compound, symmetry, case, method, remark, result
FeSb2, "I4/mcm, tetragonal", in the unit cell of FeBi2, HSE06, -, electronic density of states near the Fermi level (within about 0.2 eV) 0.387 states/eV per atom; near-E_F spin polarization 16.19 %; maximum site-projected spin moment 3.427 Bohr magnetons
MgCu3B, Amm2, -, HISS, -, electronic density of states near the Fermi level (within about 0.2 eV) 0.250 states/eV per atom
Y3RuNi2, "P4/mmm, tetragonal", -, PBEsol, -, electronic density of states near the Fermi level (within about 0.2 eV) 0.535 states/eV per atom; isotropic shear modulus μ (Hill approximation) 43.17 GPa; Young's modulus E in the Hill approximation 113.5 GPa; c11 182.5 GPa; c12 56.41 GPa; c13 69.75 GPa
Zr2Ru3In, "P4/mmm, tetragonal", in the unit cell of Ta2Ru3In, LDA, -, electronic density of states near the Fermi level (within about 0.2 eV) 0.368 states/eV per atom
Ta2Hf2Ru, I4/mmm, -, PBEsol, -, electronic density of states near the Fermi level (within about 0.2 eV) 1.109 states/eV per atom; isotropic shear modulus μ (Hill approximation) 63.62 GPa; Young's modulus E in the Hill approximation 168.1 GPa; c11 279.0 GPa; c12 125.6 GPa; c13 133.3 GPa
CdRu2Al3, "P4/mmm, tetragonal", -, r2SCAN, -, electronic density of states near the Fermi level (within about 0.2 eV) 0.239 states/eV per atom
Zr2NbC2, C2/c, on the lattice of Ta2NbC2, r2SCAN, -, electronic density of states near the Fermi level (within about 0.2 eV) 0.461 states/eV per atom
Ti3CuZn2, "P4/mmm, tetragonal", -, PBEsol, -, electronic density of states near the Fermi level (within about 0.2 eV) 1.190 states/eV per atom; near-E_F spin polarization -2.90 %; maximum site-projected spin moment 0.238 Bohr magnetons
K2NaZnF6, "Fm-3m, cubic", -, PBEsol, "doubtful: the average over energy may be far from the value at the Fermi level itself, and can even change the other way", electronic density of states near the Fermi level (within about 0.2 eV) 0.839 states/eV per atom
γ′-Pt3Al, -, -2.4% biaxial strain parallel to (001), WC, -, electronic density of states near the Fermi level (within about 0.2 eV) 0.650 states/eV per atom; average band velocity magnitude at E_F 3.909 10⁵ m/s
Hf2SnS3Te3, "P3m1, trigonal", -, rVV10, -, electronic density of states near the Fermi level (within about 0.2 eV) 0.335 states/eV per atom; isotropic shear modulus μ (Hill approximation) 14.02 GPa; Young's modulus E in the Hill approximation 36.73 GPa; c11 82.68 GPa; c12 24.50 GPa; c13 14.56 GPa
CdZnGe2Bi4, "I-4, tetragonal", -4.5% biaxial strain parallel to (001), rMS-RPBEl, -, electronic density of states near the Fermi level (within about 0.2 eV) 0.140 states/eV per atom
Y2PdGa, P4/mmm, -, r2SCAN, -, electronic density of states near the Fermi level (within about 0.2 eV) 0.539 states/eV per atom; average band velocity magnitude at E_F 4.575 10⁵ m/s; polarization-averaged intraband plasma energy 3.873 eV; basal-plane Drude plasma energy ħω_p 4.080 eV; intraband plasma frequency ω_p (E ∥ c) 3.422 eV; ρ_0λ averaged over transport directions 17.21 10⁻¹⁶ Ω m²
SrCd, Pm-3m, -, PBEsol, -, electronic density of states near the Fermi level (within about 0.2 eV) 0.699 states/eV per atom; average band velocity magnitude at E_F 5.680 10⁵ m/s; isotropic shear modulus μ (Hill approximation) 17.90 GPa; Young's modulus E in the Hill approximation 44.42 GPa; c11 44.52 GPa; c12 20.65 GPa
TiNbSi2, "C2/m, monoclinic", -, MS-B86bl, -, electronic density of states near the Fermi level (within about 0.2 eV) 0.521 states/eV per atom; average band velocity magnitude at E_F 4.960 10⁵ m/s
ZnPbSn2Te4, "P2/m, monoclinic", -, PBEsol, -, electronic density of states near the Fermi level (within about 0.2 eV) 0.198 states/eV per atom; isotropic shear modulus μ (Hill approximation) 21.10 GPa; Young's modulus E in the Hill approximation 55.28 GPa; Hill-averaged Poisson ratio 0.310; aggregate compressional wave velocity V_P 3.269 km s⁻¹; transverse acoustic velocity v_T in polycrystalline form 1.714 km s⁻¹
CuRh2Pt, "I4/mmm, tetragonal", -, AM05, "doubtful: the average over energy may be far from the value at the Fermi level itself, and can even change the other way", electronic density of states near the Fermi level (within about 0.2 eV) 1.009 states/eV per atom
TaAu5, C2/m, -, r2SCAN+SOC, -, electronic density of states near the Fermi level (within about 0.2 eV) 0.424 states/eV per atom
Mg2Zn3Te5, I4/mmm, -, TASK, -, electronic density of states near the Fermi level (within about 0.2 eV) 0.232 states/eV per atom
TiTaMg2, "P4/mmm, tetragonal", in the unit cell of TiTaIn2, HISS, -, electronic density of states near the Fermi level (within about 0.2 eV) 0.500 states/eV per atom; near-E_F spin polarization -7.67 %; maximum site-projected spin moment 1.440 Bohr magnetons
AgIn2, Fm-3m, on the lattice of CuIn2, HSE06, -, electronic density of states near the Fermi level (within about 0.2 eV) 0.274 states/eV per atom; average band velocity magnitude at E_F 15.46 10⁵ m/s
MoRuGe, "P-6m2, hexagonal", -, HSE12s, -, electronic density of states near the Fermi level (within about 0.2 eV) 0.261 states/eV per atom; average band velocity magnitude at E_F 6.620 10⁵ m/s
Ga2NSb, Pmc21, at 4 GPa, HSEsol+SOC, -, electronic density of states near the Fermi level (within about 0.2 eV) 0.117 states/eV per atom
gamma-SrRh2As2, -, uniaxial strain ∥ [001]: +2.4%, MS2, -, "electronic density of states near the Fermi level (within about 0.2 eV) 0.426 states/eV per atom; energy relative to the unstrained structure 2.521 meV atom⁻¹; uniaxial stress (+ tensile, − compressive) 1.609 GPa"